{"formula": "tetragonal InAg8", "sg": "#139", "xc": "r²SCAN", "density [g/cm³]": 10.16}